- Sc2Pd2Ag in P4/mbm, (100) surface, 14.7 Å film: r2SCAN calculated band gap 0.00 eV
- Sr2MgRhO6 in I4/m, neutral Sr vacancy (V_Sr), pure-element reservoirs, 30-atom supercell: PBEsol (remark: not the ground state; doubtful) formation energy 8.59 eV
- Sn2PbCdS4 in P4/mmm: r2SCAN density 5.920 g/cm³, mean distance to the nearest neighbour 2.885 Å, lattice constant a 5.771 Å, lattice constant c 5.770 Å, mean distance from Sn to its 6 nearest neighbours 2.886 Å, mean distance from Pb to its 6 nearest neighbours 2.886 Å
- (10-10) Ca3ZnAl3Ge2 surface in P-62m, 12.1 Å thick layer: HISS work function 2.81 eV
- ScZrRh6 in P4/mmm: LDA density of states within about 0.4 eV of the Fermi level 0.978 states/eV per atom
- (010) CaMgF4 surface in C2/c, 10.8 Å thick layer: MACE-MPA-0 (machine-learned potential) surface energy 0.43 J/m2
- D03 trimanganese silicide, Ir on the Mn site (Ir_Mn) (next to 8 Mn), 8.33% Ir doping: PBEsol (remark: doubtful) density of states within about 0.4 eV of the Fermi level 0.925 states/eV per atom, spin polarisation near the Fermi level 51.72 %, net spin moment of the cell 2.296 μB, largest spin moment on one atom 2.263 μB
- Ti2ZnN MAX phase, Au on the Ti site (Au_Ti), 1/16 substitution: PBEsol density of states within about 0.4 eV of the Fermi level 0.536 states/eV per atom
- (11-20) ordered Cd0.8Zn0.2O surface in R3m, 7.0 Å thick layer: r2SCAN electron affinity 4.82 eV
- PtNi2 in I41/amd: PBEsol calculated band gap 0.00 eV
- (001) VCoSi surface in Pnma, 13.5 Å thick layer: PET-OMat-S (machine-learned potential) surface energy 2.82 J/m2
- (010) HfNiGe surface in Pnma, 5.7 Å thick layer: r2SCAN+rVV10 work function 4.51 eV
- Ti2Nb3Ru5 in C2/m: PBEsol lowest optical phonon at the zone centre (negative if imaginary) 99.32 cm⁻¹
- PtCu3Al in R3m, neutral Cu vacancy (V_Cu) (next to 3 Al and 9 Cu), pure-element reservoirs, 35-atom supercell: PBEsol formation energy 1.27 eV
- SrPdZnGe2 in I-4m2, In on the Pd site (In_Pd), 1/5 substitution: PBEsol (remark: doubtful) substitution energy 1.15 eV
- CaMgSi2P4 in I-4, (100) surface, 6.3 Å film: optB88-vdW (remark: doubtful: the gap is so narrow that the bands may be crossed or inverted) calculated band gap 0.10 eV
- PtPd3In4 in R3, neutral Pt vacancy (V_Pt), pure-element reservoirs, 32-atom supercell: HSE06 (remark: doubtful: it includes the strain energy of another functional's geometry) formation energy 1.63 eV
- Rb2LiCrBr6 in P-3m1, (10-10) surface, 6.3 Å film: PBEsol surface energy 0.10 J/m2
- YAgSnTe3 in P21/m: evGW@r2SCAN calculated widest gap near the Fermi level 1.452 eV, calculated gap between filled and empty levels 1.452 eV
- LaZnRhGe2 in I-4m2, (100) surface, 4.2 Å film: r2SCAN surface energy 1.21 J/m2
- AsSe2, neutral Se vacancy (V_Se) (next to 1 As) in a sheet, 30-atom supercell: r2SCAN (remark: doubtful) electron affinity 3.94 eV
- Ti3SnC in C2/m: PBEsol density of states within about 0.4 eV of the Fermi level 1.006 states/eV per atom
- (10-11) Ta7Cr6 surface in R-3m, 12.6 Å thick layer: HSEsol density of states within about 0.2 eV of the Fermi level 0.615 states/eV per atom
- Hf2Ti2CN3 in P4/mmm, S on the C site (S_C), 1/4 substitution: LDA (remark: doubtful: it includes the strain energy of another functional's geometry) substitution energy 0.01 eV
- Ti2TaPt3 in Imma: r2SCAN density of states within about 0.4 eV of the Fermi level 0.787 states/eV per atom
- Zr3Pd4 in R-3, In substituting for Pd (site 2 of 3), 1 in 16: AM05 (remark: doubtful: it includes the strain energy of another functional's geometry) substitution energy 0.89 eV
- (001) ScZr2Fe surface in Pnma, 8.5 Å thick layer: HSE06 calculated band gap 0.00 eV
- VMo4Si3 in I4/mcm: HSE06 calculated band gap 0.00 eV
- MgCd3Hg2Te6 in P1, Ga on the Hg site (Ga_Hg) (site 1 of 2), 1/4 substitution: r2SCAN substitution energy 0.32 eV
- ordered Al0.5Ga1.5Se2Te0.5S0.5 in Pm: PBEsol formation energy -0.58 eV/atom
- (100) ordered In0.2Al0.8Sb surface in I-4m2, 4.4 Å thick layer: PBEsol ionization energy 4.99 eV
- InAu2Sb in Cm: r2SCAN lattice constant a 7.199 Å, lattice constant b 4.142 Å, lattice constant c 6.680 Å, density 11.26 g/cm³, mean distance to the nearest neighbour 2.828 Å, mean distance from Sb to its 7 nearest neighbours 2.934 Å